Simulation summary

| formula | case | theory | remark | result |
|---|---|---|---|---|
| β-Si3N4(0001) with 6.0 OH and 6.0 NH per nm² | etch step (*N)SiF3 + HF(g) → *NH + SiF4(g) (HF breaking the last Si-N back bond, with a neighbouring group of the surface as the proton's relay; once the site has reacted with 2 HF), 1.50 nm² cell | HSE06-D3(BJ)//r2SCAN+rVV10 with a ωB97M-V cluster correction | not checked against measurements; a better way to the gas may need less; the surface is metastable, as it has a lower form | energy required to desorb the volatile reaction product 0.40 eV |
| fluorinated rutile TiO2(110) surface with 5.2 terminal and 5.2 bridging F atoms per nm² | etch step *TiF2 + *O + HF(g) + H2O(g) → *TiF2-F + *O-H + H2O(g) (HF splitting its H-F bond over TiF2 and O, with H2O as the proton's relay), initial bond lengths of one Ti at the site: Ti–O 1.86, 1.90, 1.90, 2.02 Å and Ti–F 1.97, 1.97 Å, 1.15 nm² cell | RPBE//r2SCAN+rVV10 | not checked against measurements; a better way to the gas may need less; sensitive to the slab's thickness; the product is barely a minimum; the surface is metastable, as it has a lower form | desorption energy of the gaseous reaction product 0.09 eV |
| AlN(10-10), outermost Al atoms each bonded to one NH2, outermost N atoms each bonded to one H | reaction N-H* + AlHMe2 → N-AlMe2* + H2 (first ligand exchange), A = 0.93 nm² per surface cell | r2SCAN+rVV10 | not checked against measurements; includes a rearrangement after desorption | energy cost of desorbing the gaseous product from the surface -1.11 eV |
| clean GaP(110) slab | etch step *Ga + *PH2 + HBr(g) → *Ga-Br + PH3(g) (HBr turning PH2 into PH3; once the site has reacted with 2 HBr), surface area of 1.25 nm² per cell | ωB97M-V//r2SCAN+rVV10 | not checked against measurements; a better way to the gas may need less | desorption energy of the gaseous reaction product 1.01 eV |
| (0001) surface of α-Al2O3, hydroxylated with 5.1 terminal and 5.1 bridging OH per nm² | reaction O-H* + GaMe3 → O-GaMe2* + CH4 (first ligand exchange), in-plane supercell area of 1.37 nm² | HSE06-D3(BJ)//r2SCAN+rVV10 | not checked against measurements; includes a rearrangement after desorption | ΔE for desorption of the volatile product 0.00 eV |
| bare InP(110) | etch step *PH2 + *PH → *P + PH3(g) (PH3 forming from PH2 and a neighbouring PH; once the site has reacted with 3 HBr), 1.47 nm² cell | RPBE//r2SCAN+rVV10 | not checked against measurements; a better way to the gas may need less; other bonds change too; the reference surface relaxed to a lower form | desorption energy of the gaseous reaction product 0.47 eV |
| otherwise clean GaAs(001)-c(4×4)α | reaction AsH3(g) + Cl* → AsH2* + HCl(g) (exchange with a surface group; the molecule's H atom bonds to the surface group's Cl atom, and the rest of the molecule stays on the surface) at a surface Ga atom, a neighbouring As bears H, the dimer is the middle one of its block, 1.28 nm² cell | rev-vdW-DF2//r2SCAN+rVV10 | not checked against measurements; includes a rearrangement after desorption | energy cost of desorbing the gaseous product from the surface -0.17 eV |
| α-cristobalite SiO2(101) with a surface NH2 density of 4.9 nm⁻² | etch step (*O)3Si(OH) + H2O(g) + H2O(g) → (*O)2Si(OH)2 + *OH + H2O(g) (H2O breaking the Si-O back bond, with a second H2O as the proton's relay), simulation cell of 1.63 nm² | RPBE//r2SCAN+rVV10 | not checked against measurements; a better way to the gas may need less; the surface is metastable, as it has a lower form | energy required to desorb the volatile reaction product 0.00 eV |